Computed values

rubidium chromium chloride (RbCrCl3) (space group C2/c)
functional: PBE
volume: 28.4 Å³/atom

La2MgO4 (space group I4/mmm)
functional: r2SCAN
magnetic moment: 0.00 μB/atom

rubidium palladium iodide (Rb2PdI5) (space group C2/m)
functional: r2SCAN
formation energy: -0.98 eV/atom

TaSCl3 (space group Immm)
functional: PBE
calculated band gap: 0.94 eV

nickel beryllium hydride (Ni2BeH) (space group I-4m2)
functional: PBE
density: 6.63 g/cm³
energy above competing phases: 34 meV/atom
cohesive energy: 4.09 eV/atom
states at Fermi level: 0.38 per eV per atom

barium iron titanium oxide (Ba2FeTiO6) (space group I4/mmm)
functional: r2SCAN
largest atomic moment: 3.00 μB
magnetisation: 0.00 T
lead of parallel spins over the best other order: -14.8 meV per magnetic atom

intermetallic SrPt3Cu2 (space group Cmmm)
functional: r2SCAN
volume: 17.4 Å³/atom

chromium osmium oxide (CrOsO4) (space group P21/c)
functional: r2SCAN+U
volume: 10.4 Å³/atom